First-principles data

VTlK₂Se₄ [I-42m], -2% uniaxial strain along [001] by DD-PBE0 -> computed smallest valence-to-conduction band gap at the same k-point 2.477 eV
PtAgNaBr₆ [P312] by HSE06 -> computed smallest valence-to-conduction band gap at the same k-point 2.124 eV